{"formula": "gaseous Ir(NMe2)", "case": "name: (dimethylamido)iridium", "xc": "ωB97M-V//ωB97X-D3(BJ)", "remark": "the singlet is spin-contaminated, so the true gap is probably about twice this", "electronic energy of the singlet relative to the triplet [eV]": 0.25}
{"formula": "gaseous NiI⁺", "case": "triplet, cation of: nickel monoiodide", "xc": "ωB97M-V//ωB97X-D3(BJ)", "remark": "the singlet is spin-contaminated, so the true gap is probably about twice this; a ground state's spin is unsure", "electronic energy of the singlet relative to the triplet [eV]": 0.21}
{"formula": "gaseous MoCpMe2⁺", "case": "triplet, cation of: (cyclopentadienyl)dimethylmolybdenum", "xc": "PBE0-D3(BJ)//ωB97X-D3(BJ)", "remark": "a ground state's spin is unsure", "electronic energy of the singlet relative to the triplet [eV]": 0.27}
{"formula": "gaseous Ir(O)H", "case": "name: hydridooxoiridium", "xc": "ωB97M-V//ωB97X-D3(BJ)", "remark": "the singlet is spin-contaminated, so the true gap may differ much", "electronic energy of the singlet relative to the triplet [eV]": 0.17}
{"formula": "gaseous Ti(NH2)⁻", "case": "triplet, anion of: amidotitanium", "xc": "r2SCAN-D4//ωB97X-D3(BJ)", "remark": "the singlet is spin-contaminated, so the true gap is probably about twice this", "electronic energy of the singlet relative to the triplet [eV]": 0.43}
{"formula": "gaseous ZrBr2", "case": "name: zirconium dibromide", "xc": "PBE0-D3(BJ)//ωB97X-D3(BJ)", "remark": "the singlet is spin-contaminated, so the true gap is probably about twice this", "electronic energy of the singlet relative to the triplet [eV]": 0.17}
{"formula": "gaseous WMe5⁻", "case": "triplet, anion of: pentamethyltungsten", "xc": "PBE0-D3(BJ)//ωB97X-D3(BJ)", "remark": "the singlet is spin-contaminated, so the true gap is probably about twice this", "electronic energy of the singlet relative to the triplet [eV]": 0.39}
{"formula": "gaseous TeO", "case": "name: tellurium monoxide", "xc": "r2SCAN-D4//ωB97X-D3(BJ)", "remark": "the singlet is spin-contaminated, so the true gap is probably about twice this", "electronic energy of the singlet relative to the triplet [eV]": 0.30}